DFT results

We ran r²SCAN on oxygen at the Σ9 (221)[1-10] symmetric tilt grain boundary in bcc tungsten (substituting for W 0.2 Å from the boundary plane, one solute atom per 0.90 nm²) (remark: this method missed its lab check; the solute relaxes over 1 Å off that site) and found that its E_seg vs. interstitial solute in bulk W (E_seg < 0: segregation favored) is -2.76 eV.
When an O atom (bonded to 2 In and 2 Zn; 2.80 Å from the defect) at an O vacancy holding one H (charge +1; as H on metal; the missing O was bonded to 3 In and 1 Zn; nearest metals In at 2.2 Å, In at 2.5 Å, Zn at 2.5 Å, In at 2.5 Å and In at 3.0 Å) in amorphous 1:3:6 indium-gallium-zinc oxide is calculated with HSE06 on r2SCAN geometries (remark: such values missed their lab check; a learned potential made the glass), the ¹⁷O QCC (C_Q) is 2.96 MHz.
We ran LAK with a full core hole on r2SCAN geometries on an O atom (neighbours Ga at 1.81 Å (which has 4 O), Ga at 2.03 Å (6 O), In at 2.20 Å (5 O)) in amorphous oxide of In and Ga in the atomic ratio 1:5 (defect-free, quenched sample 1, 1 eV broadening, energy scale calibrated to ZnO's measured peak) (remark: such values missed their lab check; a learned potential made the glass) and found that its O K-edge XANES onset energy at σ = 0.25 Mb is 531.83 eV, its O K-edge XAS centroid (528–548 eV) is 538.67 eV, its X-ray absorption peak energy Ep (O K edge, 1st of 4 peaks) is 535.0 eV, its position of the 2nd of 4 oxygen K-edge absorption peaks is 539.1 eV, its O K-edge absorption peak energy (3rd of 4 peaks) is 543.3 eV and its energy of the 4th of 4 peaks in the oxygen K-edge X-ray absorption spectrum is 547.3 eV.
When potassium in an interstitial position in MgZnO2 in Pmc21, no. 26 (an ordered alloy, in the growth that favours it most, with chemical potentials relative to the elements of -0.62 eV for K) is calculated with r2SCAN with HSE06 band edges + a hydrogenic model with r2SCAN's band mass (remark: a lower state may be missing; the host itself is unstable; the chemical potentials are unsure; not checked against measurements), the formation energy in the 0 charge state with the Fermi level at the valence band maximum is 4.67 eV.
When Mo(C6H6)(CO)3* → Mo(cyclo[CCHCHCHCHCH])(CO)3* + H* on NH-precovered Mo(110) (9.1 NH/nm²) (1.75 nm² cell) is calculated with harmonic transition-state theory on optB88-vdW//rev-vdW-DF2 (remark: the same calculation in rev-vdW-DF2 missed its lab check on clean surfaces' barriers; the layer rearranges into a lower form than its reference; the barrier may be too high, as the path starts above the reactants' lowest state; counts from the reactant's rearranged layer; the top may be too high, as its layer is in a higher form than the reactant's; may be too fast, as any rise to the separated fragments isn't counted), the 200 °C forward rate constant, log10(k/s⁻¹) is -1.1, the 300 °C forward rate constant, log10(k/s⁻¹) is 1.6 and the 400 °C forward rate constant, log10(k/s⁻¹) is 3.4.
We ran r2SCAN ΔSCF on Ba on Hf's site next to C on O's site in monoclinic HfO2 in P21/c (charge +2, on the O site with 3 Hf at 2.04 to 2.14 Å, atom: C with 2 O at 1.30 to 1.33 Å and 2 Hf at 2.39 to 2.65 Å, part of the defect) (remark: such values missed their lab check) and found that its initial-state term of ΔEB(C 1s) (reference: interstitial C, defect charge +4) is -2.76 eV.
When an O atom (bonded to 3 Hf at 2.04 to 2.07 Å; 2.6 Å from the defect's centre; 3.6 Å into the amorphous HfO2 from the interface) at an O vacancy (charge 0; 5.3 Å into the amorphous HfO2 from the interface) in a stack of HfO2/Si(001) stack is calculated with HSE06 ΔSCF (remark: atoms' shifts narrowly missed their lab check; one small model of the interface), the EB(O 1s, with defect) − EB(O 1s, same atom without defect) is 0.04 eV.
When an extra Mo atom in amorphous ZrSiO4 (charge +1, Fermi level at mid-gap, mean over cells' lowest sites) is calculated with r2SCAN+rVV10 on r2SCAN geometries (remark: not checked against measurements; a learned potential made the glass), the E_sol vs. bulk Mo is 2.17 eV and the solution energy relative to an isolated Mo atom is -3.82 eV.
We ran HISS on C substituting for O, with extra H, close to the interface of amorphous Al2O3 with bixbyite-type In2O3(001) (0.4 Å into the amorphous Al2O3 from interface 1) (remark: one site in one model; the passivant doesn't stay bonded at the defect; includes a wider rearrangement of the stack; an unsure charge correction; the same calculation in HSE06 missed its lab check) and found that its +5/-1 transition level above the VBM of bixbyite In2O3 is 3.35 eV.
When Zn on Al's site next to Zn on Al's site in wurtzite AlN in P63mc (in its lowest form at each charge) is calculated with r²SCAN (remark: not checked against measurements), the relaxation volume in charge state 0 is 6.4 Å3, the slope of the defect formation energy versus biaxial strain in the (001) plane (tensile positive) for charge state 0 is -151 meV/%, the rate of change of the formation energy with uniaxial-stress tensile strain along [100], q = 0, lowest value over orientations is -90 meV/% and the rate of change of the formation energy with uniaxial-stress tensile strain along [100], q = 0, highest value over orientations is -36 meV/%.
When an ordered monolayer of the thiol C7H8S (R-SH → RS* + ½ H2, R = benzyl) on bare Cu(100) (3.94 molecules per nm², 2 per cell) is calculated with optB88-vdW on rev-vdW-DF2 geometries (remark: this kind of calculation missed its lab check; without the metal adatoms that real thiolates bind; such changes were mostly too negative; noisy by about 0.05 eV), the work function difference (coated minus uncoated) is -1.35 eV.
When the gas-phase protolysis MoO2(acac)2 + HN(CH3)2 → MoO2(N(CH3)2)(acac) + Hacac (Hacac: acetylacetone (enol), acac: acetylacetonate) is calculated with PBE0-D3(BJ)//ωB97X-D3(BJ) (remark: the same calculation in ωB97M-V missed its lab check on activation energies; the saddle lies below the separated products), the ΔH‡ (298 K, singlet path, vs. separated reactants) is 7.6 kJ mol⁻¹.
We ran transition-state theory on RPBE with r2SCAN+rVV10's prefactor on a single Mn adatom at a B step (with a triangular microfacet) of Mg(0001) (remark: the same calculation in r2SCAN+rVV10 missed its lab check on barriers; only a scale, as the barrier is under 3 kT) and found that its jump rate per path over the step edge to the lower terrace at 400 °C is 6e+10 s⁻¹.
When a substitutional aluminum impurity at the silicon site neighboring hydrogen in an interstitial position in ZrSiO4 in I41/amd, no. 141 (in its lowest form at each charge) is calculated with HSEsol (remark: not checked against measurements), the relaxation volume in charge state 0 is 5.3 Å3, the slope of the defect formation energy versus biaxial strain in the (001) plane (tensile positive) for charge state 0 is -57 meV/%, the rate of change of the formation energy with uniaxial-stress tensile strain along [100], q = 0, lowest value over orientations is -58 meV/% and the rate of change of the formation energy with uniaxial-stress tensile strain along [100], q = 0, highest value over orientations is 4 meV/%.
When the reaction TiCl4 → TiCl3* + Cl* (dissociative adsorption) on bare InP(110) (1.47 nm² cell) is calculated with r2SCAN+rVV10, the ΔE_ZPE of the intrinsic activation barrier (adsorbed state → TS) is 0.00 eV, the ΔE_ZPE of the TS with respect to the separated reactants is 0.01 eV, the zero-point vibrational contribution to ΔE_ads in the pre-reaction state is 0.01 eV and the zero-point energy correction to the reaction energy from the separated reactants to the product is 0.01 eV.
We ran HISS on a substitutional tellurium impurity at the oxygen site in B4 ZnO (net spin 0 μB at charge +4 and 1 μB at charge +3, in a metastable form at charge +3) (remark: the same atoms are lower as another defect; a lower electronic state was found; one charge is never the lowest (negative U); an unsure charge correction; such values missed their lab check) and found that its Franck–Condon relaxation energy in charge state +4 after a vertical transition from charge state +3 is 2.19 eV and its Franck–Condon relaxation energy in charge state +3 after a vertical transition from charge state +4 is 1.43 eV.
We ran PBE0-D3(BJ)/SMD//B3LYP-D4 on the aqueous oxidation of the Si-H bond of Si-H on the dimer of a nine-atom cage cut from Si(100) and capped with H (a cluster model of silicon) by ClO⁻ (3 further explicit waters, etchant at 1 mol/L, multistep oxidation) (remark: this method missed its lab check; the change with temperature is unreliable; only the oxidant's O transfer was searched, and its Cl transfer may be much faster) and found that its log10(k_Eyring/s⁻¹) per bond at 80 °C with 1 mol/L etchant is 0.9.
We ran r2SCAN+rVV10 on α-In2Se3-type monolayer In2SeTe2 (Te-In-Se-In-Te, bottom to top) (in a form with both metals fourfold, on the polar form's lattice) (remark: not checked against measurements) and found that its total energy referenced to the polar state is 104.40 meV per 5-atom cell.
We ran r²SCAN on an O atom (bonded to 1 In, 1 Ga and 1 Zn; 2.89 Å from the defect) at an O vacancy (charge 0; the missing O was bonded to 1 In and 3 Zn; nearest metals Zn at 1.5 Å, Zn at 1.6 Å, Zn at 1.6 Å, In at 2.4 Å and Zn at 3.6 Å) in amorphous 1:1:4 indium-gallium-zinc oxide (remark: not checked against measurements; a learned potential made the glass; with the core hole its sign may differ) and found that its initial-state oxygen 1s core-electron binding energy minus its mean value in the film without defects is -0.40 eV and its initial-state contribution to the O 1s binding energy shift, referenced to the same atom with no defect present is 0.06 eV.
When an O atom (bonded to 1 Ga and 2 Zn; 3.95 Å from the defect) at an O vacancy (charge 0; the missing O was bonded to 3 Ga; nearest metals Ga at 1.6 Å, Ga at 1.7 Å, Ga at 2.4 Å, Zn at 3.0 Å and Zn at 3.4 Å) in amorphous oxide of Ga and Zn in the atomic ratio 1:1 is calculated with r²SCAN (remark: not checked against measurements; a learned potential made the glass; with the core hole its sign may differ), the initial-state oxygen 1s core-electron binding energy minus its mean value in the film without defects is -0.27 eV and the initial-state contribution to the O 1s binding energy shift, referenced to the same atom with no defect present is 0.05 eV.
When an In atom (bonded to 6 O; 3.43 Å from the defect) at an O vacancy (charge +2; the missing O was bonded to 3 In; nearest metals In at 2.2 Å, In at 2.3 Å, In at 2.5 Å, In at 3.4 Å and In at 3.4 Å) in amorphous oxide of In and Ga in the atomic ratio 2:1 is calculated with LAK on r2SCAN geometries (remark: such values missed their lab check, which had only other elements; a learned potential made the glass), the ¹¹⁵In C_Q is -229 MHz.
When the band of the bend of OH bonded to two Al and Ti (mixed with the bend of OH bonded to two Al; the highest in wavenumber of 4 such; one mode per cell) at the reacting site after the step O-SiMe3* + TiCl4 → O-TiCl3* + SiMe3Cl (earlier: SiMe3(NMe2) binds at O-H and loses NMe2 as HNMe2) on (0001)-oriented α-Al2O3 with a hydroxylated surface (15.3 bridging OH sites/nm²) (1.4 nm² cell) is calculated with r2SCAN+rVV10 (remark: not checked against measurements; the product may have lower forms), the integrated IR absorption intensity per cell, polarised along the surface normal is 4.1 km/mol.
When the reaction AlH3(N(CH3)3)* → AlH3* + N(CH3)3* on Al/Sc-terminated Al3Sc(111) precovered with 5.2 I per nm² (1.16 nm² cell) is calculated with r2SCAN+rVV10//rev-vdW-DF2 (remark: the same calculation in rev-vdW-DF2 missed its lab check on clean surfaces' barriers; no saddle was found on the path), the barrier along the proposed path, relative to the gas-phase reactant is -0.02 eV and the peak energy shift ΔE_peak vs. the clean surface (proposed path, gas-referenced energies) is 0.85 eV.
We ran TASK on a V_O–2H complex near the a-SiO2/monolayer MoS2 interface (1.8 Å into the amorphous SiO2 from interface 1) (remark: one site in one model; one charge is only metastable; the passivant doesn't stay bonded at the defect; includes a wider rearrangement of the stack; an unsure charge correction; the same calculation in HSE06 missed its lab check) and found that its E(+4/+2) − Ev, 1L-MoS2 is -0.94 eV and its E(+4/0) − Ev, 1L-MoS2 is -1.42 eV.